DFT results

We ran PBEsol on InB2P3 (P3m1) and found that its min. optical phonon freq. at Γ (imag. as negative) is 37.74 cm^-1.